Simulation summary

crystal, space group, system, functional, remark, net unpaired spin inside the atomic Voronoi polyhedron [electrons], site-projected net spin of p character (PAW sphere) [electrons], d-projected spin magnetization within the atom's PAW sphere [electrons]
orthorhombic HfO2, Pca2_1, "C_O–Si_Hf pair, charge +1, spin 1/2, on the O site with 4 Hf at a mean 2.18 Å, about C1 symmetry, nucleus: Hf with 6 O at 1.99 to 2.28 Å and 1 C at 2.35 Å, 2.35 Å from the atom with the most spin", HSE06, the electron may be partly the host's own, -0.003, -0.001, -0.004